monoclinic hafnium(IV) oxide, tin replacing hafnium adjacent to tungsten replacing hafnium, charge -2, spin 1, about C1 symmetry, nucleus: Hf with 7 O at 2.06 to 2.26 Å, 3.39 Å from the atom with the most spin by DD-PBE0 on HSE06 geometries => net spin on the atom (in its Voronoi cell) 0.004 electrons